First-principles data

HISS+SOC run on trigonal O3 Sr2 Y1 [P-3m1], P3m1 order with 33% unlike pairs finished: computed bandgap energy = 0.0 eV
rev-vdW-DF2 run on TaMo3S4Te4 [Pm] finished: computed bandgap energy = 0.0 eV
HISS run on orthorhombic C2 Nb3 [Cmcm] finished: computed bandgap energy = 0.0 eV
PBEsol run on orthorhombic Au1 Cu7 Pt1 [Imm2], +2.4% biaxial strain in the (100) plane finished: computed bandgap energy = 0.0 eV